FeTi(BO3)2 [P2/c]; r2SCAN+U; formation energy per atom: -2.61 eV per atom
orthorhombic Cu1 Ga1 O3 [Pna2_1]; DFT (r2SCAN); net magnetic moment μ: 0.00 μB per atom
tetragonal Ag1 Co1 Ge2 Sn1 [I4/mmm]; DFT (r2SCAN); volumetric mass density: 7.90 g/cm³; energy above the lowest-energy combination of other phases: 222 meV/atom; cohesive energy: 3.54 eV per atom; DOS at the Fermi level: 0.45 per eV per atom
La3CuO5 [P3m1]; DFT (r2SCAN) (remark: the magnetic order is undecided); net magnetic moment μ: 0.00 μB per atom
orthorhombic Fe3 O4 [Imma], double counting: following, bands: pbesol, kelvin: 600; PBEsol+DMFT at 600 K, paramagnetic; maximum single-axis long-lived local moment of the paramagnetic phase from DMFT: 4.80 μB
BiTa2S7 [P21/m]; r2SCAN+rVV10; volumetric mass density: 5.94 g/cm³; energy above the lowest-energy combination of other phases: 63 meV/atom; cohesive energy: 4.89 eV per atom; DOS at the Fermi level: 0.14 per eV per atom
orthorhombic Mn1 Pd2 Zn1(1 1 0) surface [Pmma]; DFT (r2SCAN); E_surf: 1.54 J/m^2
monoclinic Mn2 Mo1 O6 [Cm]; r2SCAN+U; net magnetic moment μ: 0.89 μB per atom
triclinic Ba1 Nb1 Se5 Zr1 [P1]; DFT (r2SCAN); volumetric mass density: 5.12 g/cm³; energy above the lowest-energy combination of other phases: 31 meV/atom; cohesive energy: 4.91 eV per atom
orthorhombic Al1 Mn1 Si2 [Cmcm]; DFT (r2SCAN); modulus of rigidity (G): 108 GPa; elastic modulus: 265 GPa
α-Fe2O3 [R-3c]; hybrid DFT (HSE06); net magnetic moment μ: 0.00 μB per atom; vs experimental value: saturation moment per atom = 0.002 μB (α (hematite), in a saturating field, along perpendicular to [111], weak ferromagnetic moment of canted antiferromagnet)
hexagonal Al3 B1 C5 Si2 [P-6m2]; a learned potential, on a structure that the potential relaxed and DFT didn't; equilibrium volume V0 from ML force field relaxation only (no DFT relaxation): 10.84 Å^3/atom; E_f (MLIP energy and geometry, not DFT-relaxed): -0.147 eV per atom; ML-potential decomposition energy (negative if stable, structure relaxed by the potential and not by DFT): 144 meV/atom
NaCu2ScF8 [P4/mcc]; r2SCAN+DMFT at 600 K; magnetic-ion contribution to the states at the poorer edge of the DMFT gap (0 if there is no gap or a wide band sets it): 68 %
U2Co3Al [R-3m], element: H; DFT (r2SCAN); average binding energy of interstitial H: 0.27 eV; volume expansion upon H insertion: 32.1 %; number of H atoms inserted per formula unit: 6; energy above competing phases after full H insertion: 181 meV/atom; volume increase per H atom: 4.7 Å³
orthorhombic Mn3 Pd1 Si1 [P2_12_12_1]; DFT (r2SCAN); modulus of rigidity (G): 55 GPa; elastic modulus: 143 GPa
tetragonal Cu1 Fe1 O5 Sr1 Y1 [P4/nmm]; r2SCAN+U; calculated E_gap: 0.95 eV